Simulation summary

1. BaAg2GeS4 in I-42m, (101) surface: r2SCAN+rVV10 specific surface energy 0.62 J/m²
2. La3Pd4 in R-3, (01-12) slab: DFT-r2SCAN specific surface energy 1.00 J/m²
3. cubic double perovskite Ba2YMoO6, (311) slab: DFT-r2SCAN specific surface energy 1.21 J/m²
4. GdGaO3 in Pnma, (100) surface: DFT-r2SCAN specific surface energy 1.38 J/m²
5. NaTl3Se4 in P4/mcc, (310) slab: DFT-r2SCAN specific surface energy 0.26 J/m²
6. Zr2CSe MAX phase, (0001) slab: r2SCAN+rVV10 specific surface energy 1.71 J/m²
7. CsMo3Cl7 in P-31c, (2-1-14) slab: r2SCAN+rVV10 specific surface energy 0.20 J/m²
8. Cr3C2 in Pnma, (101) slab, no spin: DFT-PBEsol specific surface energy 2.96 J/m²
9. MgF2 in Pa-3, (111) surface: DFT-r2SCAN specific surface energy 0.70 J/m²
10. Ti2VO6 in P42/mnm, (111) slab: DFT-r2SCAN (remark: may be polar) specific surface energy 1.10 J/m²
11. CsCl-type ScAl, (210) slab: r2SCAN+rVV10 specific surface energy 1.72 J/m²
12. Cu2CdSnTe2Se2 in Fmm2, (010) slab: r2SCAN+rVV10 specific surface energy 0.49 J/m²